DFT results

DFT (LDA) predicts that VWSi4 (Cmmm) has a density of states within about 0.2 eV of the Fermi energy of 0.324 states/eV per atom. DFT (LDA) predicts that SnMoTe₄ (P2/m, no. 10) has a density of states within about 0.2 eV of the Fermi energy of 0.671 states/eV per atom. DFT (r2SCAN) predicts that post-perovskite CaIrO₃ has a density of states within about 0.2 eV of the Fermi energy of 0.284 states/eV per atom, a spin polarization around the Fermi energy of -66.02 % and a largest atomic spin magnetic moment of 0.614 μ_B. DFT-PBEsol predicts that Rb₂LiMnF₆ (Fm3̄m, no. 225) has a density of states within about 0.2 eV of the Fermi energy of 0.453 states/eV per atom, a spin polarization around the Fermi energy of 100 % and a largest atomic spin magnetic moment of 3.640 μ_B. DFT-PBE gives cubic perovskite BaNbO₃ (uniaxial strain ε = -0.75% along [110]) a density of states within about 0.2 eV of the Fermi energy of 0.256 states/eV per atom, an E_strain of 0.542 meV/atom and a uniaxial stress (+ tensile, − compressive) of -1.635 GPa. DFT (LDA) gives GeScInSe4 (I-4m2) (remark: doubtful) a density of states within about 0.2 eV of the Fermi energy of 0.226 states/eV per atom. DFT (LDA) predicts that Pb₃SSe₂ (P3̄m1, no. 164) has a density of states within about 0.2 eV of the Fermi energy of 0.368 states/eV per atom, an arithmetic mean of the Voigt and Reuss shear moduli of 14.93 GPa, a Hill-averaged Young's modulus of 41.30 GPa, an elastic stiffness c11 of 78.63 GPa, an elastic stiffness c12 of 49.08 GPa and an elastic stiffness c13 of 51.87 GPa. DFT (r2SCAN) predicts that SrFe₂ZrO₆ (R32, no. 155) has a density of states within about 0.2 eV of the Fermi energy of 0.385 states/eV per atom, a spin polarization around the Fermi energy of -26.65 % and a largest atomic spin magnetic moment of 3.860 μ_B. r2SCAN+rVV10 predicts that HfWO₄ (Cmmm, no. 65) ((001) biaxial strain, ε_∥ = -1.5%, ε_⊥ = 0) has a density of states within about 0.2 eV of the Fermi energy of 0.715 states/eV per atom. PW91 predicts that TiTa₂Si₆ (C222, no. 21) (uniaxial strain ε = +0.8% along [100]) has a density of states within about 0.2 eV of the Fermi energy of 0.236 states/eV per atom. DFT (r2SCAN) gives ordered MnS₀.₅Se₀.₅ (P6̄m2, no. 187) (under an applied pressure of 5 GPa) (remark: doubtful: the result may owe much to the strain of another method's geometry) a density of states within about 0.2 eV of the Fermi energy of 0.091 states/eV per atom and a largest atomic spin magnetic moment of 3.749 μ_B. DFT-PBE gives ZnGe₂SiO₅ (P3m1, no. 156) a density of states within about 0.2 eV of the Fermi energy of 0.113 states/eV per atom. DFT-PBE gives ordered Ba₀.₅Ca₀.₅Si₂ (P2/m, no. 10) a density of states within about 0.2 eV of the Fermi energy of 0.195 states/eV per atom. DFT (LDA) gives B2 AuCd a density of states within about 0.2 eV of the Fermi energy of 0.235 states/eV per atom and an average Fermi velocity of 15.29 10⁵ m/s. DFT-PBE gives ordered GaSb₀.₇₅P₀.₂₅ (P4̄3m, no. 215) (remark: doubtful) a density of states within about 0.2 eV of the Fermi energy of 0.033 states/eV per atom. DFT (r2SCAN) gives TiWN2 (R-3m) a density of states within about 0.2 eV of the Fermi energy of 0.504 states/eV per atom and an average Fermi velocity of 6.004 10⁵ m/s. DFT-PBEsol predicts that hcp Al (P6₃/mmc, no. 194) ((0001) biaxial strain, ε_∥ = +1%, ε_⊥ = 0) has a density of states within about 0.2 eV of the Fermi energy of 0.427 states/eV per atom and an average Fermi velocity of 14.68 10⁵ m/s. PBE+SOC predicts that B1 ZrN has a density of states within about 0.2 eV of the Fermi energy of 0.334 states/eV per atom, an average Fermi velocity of 10.20 10⁵ m/s, an arithmetic mean of the Voigt and Reuss shear moduli of 145.9 GPa, a Hill-averaged Young's modulus of 364.0 GPa, an elastic stiffness c11 of 511.5 GPa and an elastic stiffness c12 of 104.8 GPa. As measured, it has a shear modulus of 157 GPa (cubic rocksalt), a Young's modulus of 510 GPa (fcc), a C11 of 471 GPa (rock salt) and a C12 of 88 GPa (rock salt). DFT-PBE gives Bi (P6₃/mmc, no. 194) a density of states within about 0.2 eV of the Fermi energy of 0.642 states/eV per atom, an average Fermi velocity of 11.12 10⁵ m/s and a structural energy difference relative to the R3̄m form of 141.6 meV/atom. DFT-PBE gives Os₆GeAs (R3̄m, no. 166) a density of states within about 0.2 eV of the Fermi energy of 0.878 states/eV per atom. revPBE predicts that Cs₂CuAsBr₆ (P4/mmm, no. 123) (remark: doubtful) has a density of states within about 0.2 eV of the Fermi energy of 0.167 states/eV per atom. DFT (r2SCAN) gives VTiCN (R3m) (+2.4% uniaxial strain along [0001]) a density of states within about 0.2 eV of the Fermi energy of 0.414 states/eV per atom, an average Fermi velocity of 4.222 10⁵ m/s, an E_strain of 7.827 meV/atom and a uniaxial stress (+ tensile, − compressive) of 11.97 GPa. WC gives YS (Fm3̄m, no. 225) (with the lattice vectors of ScS) a density of states within about 0.2 eV of the Fermi energy of 0.379 states/eV per atom and an average Fermi velocity of 10.19 10⁵ m/s. PBE+D3(BJ) gives Bi₂Cd (I4/mmm, no. 139) (with the lattice vectors of Bi₂Pd) a density of states within about 0.2 eV of the Fermi energy of 0.458 states/eV per atom and an average Fermi velocity of 10.67 10⁵ m/s. rVV10 gives Hf₃C₂ (P6₃/mmc, no. 194) (under an applied pressure of 3 GPa) a density of states within about 0.2 eV of the Fermi energy of 0.272 states/eV per atom. rev-vdW-DF2 gives Ge₂Si₅C (Pmm2, no. 25) a density of states within about 0.2 eV of the Fermi energy of 0.034 states/eV per atom. PBEsol+U predicts that KBaAu₂Al₂ (Cm, no. 8) has a density of states within about 0.2 eV of the Fermi energy of 0.407 states/eV per atom. DFT (LDA) gives Zr₂InSi (P6₃/mmc, no. 194) a density of states within about 0.2 eV of the Fermi energy of 0.619 states/eV per atom. revPBE gives rock-salt LaSb (Fm3̄m, no. 225) a density of states within about 0.2 eV of the Fermi energy of 0.135 states/eV per atom. RPBE predicts that Rb (Im3̄m, no. 229) (ε = +3% along [001], all other strain components zero) has a density of states within about 0.2 eV of the Fermi energy of 0.939 states/eV per atom, an average Fermi velocity of 7.389 10⁵ m/s, an E_strain of 0.386 meV/atom and a uniaxial stress (+ tensile, − compressive) of 0.055 GPa. DFT (r2SCAN) predicts that Cd2Bi (P63/mmc) (at 6 GPa) has a density of states within about 0.2 eV of the Fermi energy of 0.387 states/eV per atom. RPBE gives BiFeSe₃ (R3m, no. 160) a density of states within about 0.2 eV of the Fermi energy of 0.685 states/eV per atom, a spin polarization around the Fermi energy of -43.64 % and a largest atomic spin magnetic moment of 2.456 μ_B.